First-principles data

* BaWO4-II: r²SCAN bulk-to-shear modulus ratio 2.02, longitudinal sound velocity 3.91 km s⁻¹, S-wave velocity V_S 2.13 km s⁻¹, Debye sound velocity v_D 2.38 km s⁻¹, Debye temperature 288 K, minimum lattice thermal conductivity κ_min 0.75 W m⁻¹ K⁻¹
* Hf1 O6 Ti2 (space group C2/m, monoclinic): r²SCAN bulk-to-shear modulus ratio 2.24, longitudinal sound velocity 6.83 km s⁻¹, S-wave velocity V_S 3.61 km s⁻¹, Debye sound velocity v_D 4.04 km s⁻¹, Debye temperature 533 K, minimum lattice thermal conductivity κ_min 1.5 W m⁻¹ K⁻¹
* skutterudite CoAs3 (space group Im-3, cubic): r²SCAN bulk-to-shear modulus ratio 1.27, longitudinal sound velocity 6.09 km s⁻¹, S-wave velocity V_S 3.77 km s⁻¹, Debye sound velocity v_D 4.16 km s⁻¹, Debye temperature 479 K, minimum lattice thermal conductivity κ_min 1.1 W m⁻¹ K⁻¹
* Ba1 Cu1 O6 Se2 (space group Pmn21, orthorhombic): r²SCAN bulk-to-shear modulus ratio 1.98, longitudinal sound velocity 3.95 km s⁻¹, S-wave velocity V_S 2.17 km s⁻¹, Debye sound velocity v_D 2.42 km s⁻¹, Debye temperature 287 K, minimum lattice thermal conductivity κ_min 0.73 W m⁻¹ K⁻¹